{"formula": "hexagonal Pd2Ge", "sg": "P-62m", "xc": "r2SCAN", "shear modulus G [GPa]": 44, "E-modulus [GPa]": 122}
{"formula": "ErPt2Al3", "sg": "P6/mmm", "xc": "r2SCAN", "shear modulus G [GPa]": 78, "E-modulus [GPa]": 198}
{"formula": "Ta6In3C4", "sg": "P-3m1", "xc": "r2SCAN", "shear modulus G [GPa]": 111, "E-modulus [GPa]": 279}
{"formula": "NaLiBi2Se4", "sg": "R-3m", "xc": "r2SCAN+rVV10", "shear modulus G [GPa]": 25, "E-modulus [GPa]": 62}
{"formula": "Cu2NiAl", "sg": "P4/mmm", "xc": "r2SCAN", "shear modulus G [GPa]": 60, "E-modulus [GPa]": 160}
{"formula": "Ce7SnO16", "sg": "Fm-3m", "xc": "r2SCAN", "shear modulus G [GPa]": 53, "E-modulus [GPa]": 145}
{"formula": "BaLa2ZnTeSe4", "sg": "I4/mcm", "xc": "r2SCAN+rVV10", "shear modulus G [GPa]": 26, "E-modulus [GPa]": 67}
{"formula": "PtS", "sg": "P42/m", "xc": "r2SCAN", "shear modulus G [GPa]": 56, "E-modulus [GPa]": 150}
{"formula": "KNaTh2Mg4P4N2", "sg": "P4mm", "xc": "r2SCAN+rVV10", "shear modulus G [GPa]": 31, "E-modulus [GPa]": 79}
{"formula": "Ti6TaPd9", "sg": "P4/nmm", "xc": "r2SCAN", "shear modulus G [GPa]": 52, "E-modulus [GPa]": 143}
{"formula": "La4Sc4PS10Cl", "sg": "P1", "xc": "r2SCAN", "shear modulus G [GPa]": 35, "E-modulus [GPa]": 91}
{"formula": "Pb4PtIr3O13", "sg": "R3m", "xc": "r2SCAN", "shear modulus G [GPa]": 81, "E-modulus [GPa]": 210}
{"formula": "Li9Ti20N30", "sg": "C2", "xc": "r2SCAN", "shear modulus G [GPa]": 138, "E-modulus [GPa]": 335}
{"formula": "Ir2Cu3", "sg": "P4/nmm", "xc": "r2SCAN", "shear modulus G [GPa]": 108, "E-modulus [GPa]": 279}
{"formula": "RbTiO2", "sg": "R-3m", "xc": "LDA", "shear modulus G [GPa]": 85, "E-modulus [GPa]": 211}
{"formula": "LaOF", "sg": "Pnma", "xc": "r2SCAN", "shear modulus G [GPa]": 45, "E-modulus [GPa]": 119}
{"formula": "cubic NaWO3", "xc": "r2SCAN", "shear modulus G [GPa]": 114, "E-modulus [GPa]": 294}
{"formula": "V7SiO20", "sg": "P-1", "xc": "r2SCAN+U", "shear modulus G [GPa]": 20}
{"formula": "KHf4Nb2N9", "sg": "C2", "xc": "r2SCAN", "shear modulus G [GPa]": 40, "E-modulus [GPa]": 103}
{"formula": "Hf5Zr3N2", "sg": "Ibam", "xc": "r2SCAN", "shear modulus G [GPa]": 44, "E-modulus [GPa]": 120}
{"formula": "NbVO5", "sg": "Pnma", "xc": "r2SCAN+rVV10", "shear modulus G [GPa]": 41, "E-modulus [GPa]": 109}
{"formula": "AlSi2S", "sg": "P-3m1", "xc": "r2SCAN", "shear modulus G [GPa]": 25, "E-modulus [GPa]": 61}
{"formula": "CsSc9Ir8Pt4Al5Te2", "sg": "Pmmm", "xc": "r2SCAN", "shear modulus G [GPa]": 49, "E-modulus [GPa]": 123}
{"formula": "ScWO5", "sg": "C2/c", "xc": "r2SCAN+U", "shear modulus G [GPa]": 22, "E-modulus [GPa]": 54}